When Au₈Ga₂Sn (C2/m) is calculated with r2SCAN, the real part of the dielectric function at 633 nm is -20 and the imaginary part of the dielectric function at 633 nm is 17. When BaNiZn₁₁ (C2/m) is calculated with r2SCAN, the real part of the dielectric function at 633 nm is -11 and the imaginary part of the dielectric function at 633 nm is 29. We ran r2SCAN on Sr₅Cu₄ (P6₃/mcm) and found that its real part of the dielectric function at 633 nm is -8.4 and its imaginary part of the dielectric function at 633 nm is 6.1. We ran r2SCAN on CaRuIr2Ga4 (R-3m) and found that its real part of the dielectric function at 633 nm is 3.8 and its imaginary part of the dielectric function at 633 nm is 20.